{"formula": "RuReO4", "sg": "#12", "xc": "DFT (r2SCAN)", "E_form [eV atom⁻¹]": -1.44}
{"formula": "Ba2LaTaO6", "sg": "#12", "xc": "hybrid DFT (HSE06)", "computed VBM–CBM gap [eV]": 5.11}
{"formula": "CaCd2Si2", "sg": "#139", "xc": "DFT (r2SCAN)", "E_form [eV atom⁻¹]": -0.18}
{"formula": "monoclinic zirconium dioxide", "sg": "#14", "xc": "DFT (PBEsol)", "E_form [eV atom⁻¹]": -3.52, "expt.": "formation enthalpy = -1097.5 kJ/mol (baddeleyite, 298.15 K)"}